Calculated properties

Formula & Space group & Theory & Computed E$_g$^dir [eV] \\
\hline
AcBr3 & P63/mmc & HSE06 & 3.86 \\